CoGaRuV (#99) by mBEEF -> electronic DOS in a window of about ±0.2 eV centered on the Fermi energy 0.569 states/eV per atom, average Fermi velocity 2.026 10⁵ m/s, spin polarization ratio near the Fermi energy 84.09 %, maximum spin magnetic moment on a single atom 1.179 μ_B
L12 Ir3Sc (#221), under an applied pressure of 2 GPa by HSE06 -> electronic DOS in a window of about ±0.2 eV centered on the Fermi energy 0.785 states/eV per atom, average Fermi velocity 4.609 10⁵ m/s, shear modulus (VRH average) 150.5 GPa, modulus of elasticity (Hill average) 382.9 GPa, c11 408.9 GPa, c12 216.2 GPa
LaPbRuSi (#11), +2% axial strain in the [010] direction by r2SCAN+SOC -> electronic DOS in a window of about ±0.2 eV centered on the Fermi energy 0.373 states/eV per atom
Cr2PdSe6 (#162), under an applied pressure of 2 GPa by PBEsol+SOC -> electronic DOS in a window of about ±0.2 eV centered on the Fermi energy 0.490 states/eV per atom, maximum spin magnetic moment on a single atom 2.448 μ_B, maximum absolute site-resolved orbital moment m_orb 0.017 μ_B
In2La6N (#225) by TM -> electronic DOS in a window of about ±0.2 eV centered on the Fermi energy 0.907 states/eV per atom
MoSi3Ti4 (#65), under an applied pressure of 6 GPa by r2SCAN -> electronic DOS in a window of about ±0.2 eV centered on the Fermi energy 0.797 states/eV per atom
MnNi4PtRu2 (#123), using the MnCo2PtNi4 cell parameters by r2SCAN (remark: doubtful) -> electronic DOS in a window of about ±0.2 eV centered on the Fermi energy 1.320 states/eV per atom, spin polarization ratio near the Fermi energy 28.21 %, maximum spin magnetic moment on a single atom 3.360 μ_B
Br6In2W (#225) by BEEF-vdW -> electronic DOS in a window of about ±0.2 eV centered on the Fermi energy 1.266 states/eV per atom
Nb2Ru (#164) by revTPSS -> electronic DOS in a window of about ±0.2 eV centered on the Fermi energy 0.468 states/eV per atom
SrN (C2/m) by optPBE-vdW -> electronic DOS in a window of about ±0.2 eV centered on the Fermi energy 0.527 states/eV per atom
Pt2SnSi (P21/m) by r2SCAN-L -> electronic DOS in a window of about ±0.2 eV centered on the Fermi energy 0.325 states/eV per atom
Co3Nb2Ru (#166), +1.5% (0001) biaxial strain by rVV10 -> electronic DOS in a window of about ±0.2 eV centered on the Fermi energy 1.563 states/eV per atom